aqueous speciation reaction [NbO(OH)3(H2O)2] + H3PO4 = [NbO(H2PO4)(OH)2(H2O)2] + H2O, ligand, in any protonation state: phosphate by DLPNO-CCSD(T)/CBS//B3LYP-D4 plus ωB97M-V/SMD solvation with no outer waters (remark: not checked against measurements, and ωB97M-V/SMD's mean absolute error on binding constants is 8.1 log units) -> decimal logarithm of the equilibrium constant K at 25 °C 7.2
bare NiO(100), reaction Ni* + 2 CH3OH(g) → Ni vacancy holding 2 H + Ni(OCH3)2(g) at a top Ni atom (originally bonded to 5 O), 1.38 nm² cell by RPBE//r2SCAN+rVV10 (remark: r2SCAN+rVV10 missed its lab check on which materials etch) -> net reaction energy per atom removed 1.19 eV